formula  symmetry  case  method  work function [eV]
NdIr2  Fd-3m  (111) surface  r2SCAN  2.86
Hf4BN2  R-3m  (10-17) surface  r2SCAN  3.97